Calculated properties

Y3AsS in P21/m, No. 11
functional: HSE06 hybrid DFT
E_f: -1.6 eV atom⁻¹